crystal, space group, system, method, remark, ω_max(Γ) [cm-1]
tetragonal Sc5YN6, P4/mmm, -, DFT (r2SCAN), without LO-TO splitting, 670
tetragonal ordered Mg0.5Hg0.5I2, P-4m2, under biaxial strain of -0.75% in the (001) plane, CHGNet 0.3.0+D3(BJ) (machine-learned potential), without LO-TO splitting, 264
AlP, -, sheet, DFT (r2SCAN), without LO-TO splitting, 540
Zr3TiN2, Pm, -, PET-MAD-S 1.6 (machine-learned potential), without LO-TO splitting, 532
GaAl2N3, P3m1, -, DFT (PBEsol), without LO-TO splitting, 773
trigonal InGaPSb, P3m1, -, MACE-MPA-0+D3(BJ) (machine-learned potential), without LO-TO splitting, 332
AsSbSeTe2, -, "2D sheet, +3% equibiaxial in-plane strain", DFT (PBE), without LO-TO splitting, 186
WMoO4, P-6m2, -, PBE+D3(BJ), without LO-TO splitting, 719